cubic silver indium sulfide [F-43m] by PBE => magnetic moment 0.00 Bohr magnetons per atom
Ba2Zn3Si2O9 [R3] by r²SCAN => magnetic moment 0.00 Bohr magnetons per atom
CaSm4Ni2B6 [R-3m] by r²SCAN (remark: 4f moments left out) => magnetic moment 0.00 Bohr magnetons per atom
CsSrGaF6 [F-43m] by PBE => magnetic moment 0.00 Bohr magnetons per atom